compound, system, functional, remark, result
"o-Hf₀.₅Zr₀.₅O₂ (Pca2₁, polar) with 1.56% of O sites vacant and uncompensated", "(001) film at 0% biaxial strain, one quasi-random Hf16Zr16O63 cell, single domain, axis 1 the long one and 3 along the polarization as counted from fluorite", r2SCAN+rVV10, not checked against measurements, elastic constant C11 392 GPa; elastic constant C22 396 GPa; elastic constant C33 373 GPa; elastic constant C23 126 GPa; elastic constant C13 115 GPa; elastic constant C12 154 GPa
polar orthorhombic (Pca21) ZrO₂ with Y on 6.25% of the cation sites and compensating vacancies on 1.56% of the O sites, "(111) film at 0% biaxial strain, one quasi-random Zr30Y2O63 cell, single domain, axis 1 the long one and 3 along the polarization as counted from fluorite", LDA, not checked against measurements, elastic constant C11 380 GPa; elastic constant C22 383 GPa; elastic constant C33 373 GPa; elastic constant C23 133 GPa; elastic constant C13 130 GPa; elastic constant C12 163 GPa
wurtzite Al₀.₇₅Sc₀.₂₅N carrying Hf on the cation sublattice at 4.17% site occupancy and C on the anion sublattice at 4.17% site occupancy, "stress-free, one quasi-random Al34Sc12Hf2C2N46 cell, single domain", GGA-PBEsol, not checked against measurements, elastic constant C11 305 GPa; elastic constant C12 151 GPa; elastic constant C13 129 GPa; elastic constant C33 200 GPa; elastic constant C44 100 GPa
polar orthorhombic (Pca21) Hf₀.₅Zr₀.₅O₂ with In on 12.5% of the cation sites and compensating vacancies on 3.12% of the O sites, "stress-free, one quasi-random Hf14Zr14In4O62 cell, single domain, axis 1 the long one and 3 along the polarization as counted from fluorite", LDA, not checked against measurements; the polar phase is strongly distorted, elastic constant C11 347 GPa; elastic constant C22 409 GPa; elastic constant C33 408 GPa; elastic constant C23 147 GPa; elastic constant C13 120 GPa; elastic constant C12 149 GPa
wurtzite AlN with Sc on 33.3% of the cation sites, "stress-free, one quasi-random Al32Sc16N48 cell, single domain", r2SCAN+rVV10, -, elastic constant C11 314 GPa; elastic constant C12 152 GPa; elastic constant C13 135 GPa; elastic constant C33 209 GPa; elastic constant C44 103 GPa
wurtzite Al₀.₆₇Sc₀.₃₃N carrying Si on the cation sublattice at 2.08% site occupancy and C on the anion sublattice at 2.08% site occupancy, "stress-free, one quasi-random Al31Sc16SiCN47 cell, single domain", r2SCAN+rVV10, not checked against measurements, elastic constant C11 314 GPa; elastic constant C12 153 GPa; elastic constant C13 134 GPa; elastic constant C33 211 GPa; elastic constant C44 104 GPa
polar orthorhombic (Pca21) ZrO2 with Mg on 3.12% of the cation sites and compensating vacancies on 1.56% of the O sites, "(001) film at +2% biaxial strain, one quasi-random Zr31MgO63 cell, single domain, axis 1 the long one and 3 along the polarization as counted from fluorite", r²SCAN, not checked against measurements, elastic constant C11 208 GPa; elastic constant C22 345 GPa; elastic constant C33 345 GPa; elastic constant C23 105 GPa; elastic constant C13 59 GPa; elastic constant C12 56 GPa
"wz-AlN with Zr and compensating vacancies on 18.8% and 6.25% of the cation lattice sites, respectively", "stress-free, one quasi-random Al36Zr9N48 cell, single domain", r²SCAN, not checked against measurements, elastic constant C11 302 GPa; elastic constant C12 127 GPa; elastic constant C13 112 GPa; elastic constant C33 257 GPa; elastic constant C44 94 GPa
"(Ca, Zr)-codoped w-AlN with Ca on 16.7% and Zr on 16.7% of cation sites", "(0001) film at +2% biaxial strain, one quasi-random Al32Ca8Zr8N48 cell, single domain", LDA, not checked against measurements, elastic constant C11 253 GPa; elastic constant C12 128 GPa; elastic constant C13 116 GPa; elastic constant C33 170 GPa; elastic constant C44 91 GPa
"(Ga, La)-codoped w-AlN with Ga on 8.33% and La on 8.33% of cation sites", "stress-free, one quasi-random Al40Ga4La4N48 cell, single domain", HSE, not checked against measurements, elastic constant C11 334 GPa; elastic constant C12 134 GPa; elastic constant C13 109 GPa; elastic constant C33 333 GPa; elastic constant C44 93 GPa
La-substituted wurtzite Al₀.₆₇Sc₀.₃₃N (2.08% cation-site substitution), "stress-free, one quasi-random Al31Sc16LaN48 cell, single domain", r2SCAN+rVV10, not checked against measurements, elastic constant C11 298 GPa; elastic constant C12 147 GPa; elastic constant C13 132 GPa; elastic constant C33 211 GPa; elastic constant C44 97 GPa
cation-substituted wurtzite AlN with 25 Mg and 25 Hf atoms per 100 cation sites and all dopants in every other cation layer perpendicular to the c axis, "stress-free, Al24Mg12Hf12N48 cell, single domain", HSE, not checked against measurements, elastic constant C11 275 GPa; elastic constant C12 120 GPa; elastic constant C13 118 GPa; elastic constant C33 191 GPa; elastic constant C44 80 GPa
"La,Y-codoped polar orthorhombic (Pca2_1) ZrO₂ with La on 6.25% and Y on 6.25% of the cation sites and compensating vacancies on 3.12% of the O sites", "stress-free, one quasi-random Zr28La2Y2O62 cell, single domain, axis 1 the long one and 3 along the polarization as counted from fluorite", HSE, not checked against measurements; the polar phase is strongly distorted, elastic constant C11 313 GPa; elastic constant C22 382 GPa; elastic constant C33 381 GPa; elastic constant C23 132 GPa; elastic constant C13 100 GPa; elastic constant C12 130 GPa
"(B, Gd)-codoped w-AlN with B on 16.7% and Gd on 16.7% of cation sites", "stress-free, one quasi-random Al32B8Gd8N48 cell, single domain", r2SCAN+rVV10, not checked against measurements, elastic constant C11 252 GPa; elastic constant C12 110 GPa; elastic constant C13 114 GPa; elastic constant C33 285 GPa; elastic constant C44 93 GPa
"titanium-doped HfO₂ in the polar Pca2_1 phase, Ti on 6.25% of cation sites", "(111) film at +1% biaxial strain, one quasi-random Hf30Ti2O64 cell, single domain, axis 1 the long one and 3 along the polarization as counted from fluorite", GGA-PBEsol, not checked against measurements, elastic constant C11 297 GPa; elastic constant C22 371 GPa; elastic constant C33 369 GPa; elastic constant C23 110 GPa; elastic constant C13 74 GPa; elastic constant C12 102 GPa
In-substituted wurtzite GaN (33.3% cation-site substitution), "(0001) film at -1% biaxial strain, one quasi-random Ga32In16N48 cell, single domain", GGA-PBEsol, not checked against measurements, elastic constant C11 300 GPa; elastic constant C12 132 GPa; elastic constant C13 98 GPa; elastic constant C33 331 GPa; elastic constant C44 71 GPa
Lu-substituted wurtzite GaN (16.7% cation-site substitution), "(0001) film at -2% biaxial strain, one quasi-random Ga40Lu8N48 cell, single domain", r²SCAN, not checked against measurements, elastic constant C11 324 GPa; elastic constant C12 153 GPa; elastic constant C13 120 GPa; elastic constant C33 334 GPa; elastic constant C44 73 GPa
"(Mg, Si)-codoped w-GaN with Mg on 16.7% and Si on 16.7% of cation sites", "stress-free, one quasi-random Ga32Mg8Si8N48 cell, single domain", GGA-PBEsol, not checked against measurements, elastic constant C11 322 GPa; elastic constant C12 123 GPa; elastic constant C13 94 GPa; elastic constant C33 339 GPa; elastic constant C44 88 GPa
polar orthorhombic (Pca21) HfO2 with Ce on 18.8% of the cation sites, "stress-free, one quasi-random Hf26Ce6O64 cell, single domain, axis 1 the long one and 3 along the polarization as counted from fluorite", GGA-PBEsol, not checked against measurements, elastic constant C11 346 GPa; elastic constant C22 382 GPa; elastic constant C33 375 GPa; elastic constant C23 141 GPa; elastic constant C13 123 GPa; elastic constant C12 149 GPa
polar orthorhombic Hf₀.₅Zr₀.₅O₂ (space group Pca2₁), "(101) film at +2% biaxial strain, one quasi-random Hf16Zr16O64 cell, single domain, axis 1 the long one and 3 along the polarization as counted from fluorite", r²SCAN, not checked against measurements, elastic constant C11 291 GPa; elastic constant C22 392 GPa; elastic constant C33 382 GPa; elastic constant C23 115 GPa; elastic constant C13 76 GPa; elastic constant C12 93 GPa
wurtzite AlN with Ca on 8.33% of the cation sites and Hf on 8.33% of the cation sites, "stress-free, one quasi-random Al40Ca4Hf4N48 cell, single domain", r²SCAN, not checked against measurements, elastic constant C11 330 GPa; elastic constant C12 136 GPa; elastic constant C13 115 GPa; elastic constant C33 290 GPa; elastic constant C44 101 GPa
Ga-substituted wurtzite AlN (8.33% cation-site substitution), "stress-free, one quasi-random Al44Ga4N48 cell, single domain", r2SCAN+rVV10, not checked against measurements, elastic constant C11 404 GPa; elastic constant C12 140 GPa; elastic constant C13 106 GPa; elastic constant C33 390 GPa; elastic constant C44 120 GPa
Al-substituted wurtzite Ga₀.₇₅Sc₀.₂₅N (25% cation-site substitution), "stress-free, one quasi-random Ga24Sc12Al12N48 cell, single domain", GGA-PBEsol, not checked against measurements, elastic constant C11 295 GPa; elastic constant C12 139 GPa; elastic constant C13 119 GPa; elastic constant C33 248 GPa; elastic constant C44 81 GPa
polar orthorhombic (Pca21) ZrO₂ with Nd on 12.5% of the cation sites and compensating vacancies on 3.12% of the O sites, "stress-free, one quasi-random Zr28Nd4O62 cell, single domain, axis 1 the long one and 3 along the polarization as counted from fluorite", GGA-PBEsol, not checked against measurements; the polar phase is strongly distorted, elastic constant C11 300 GPa; elastic constant C22 379 GPa; elastic constant C33 361 GPa; elastic constant C23 134 GPa; elastic constant C13 94 GPa; elastic constant C12 120 GPa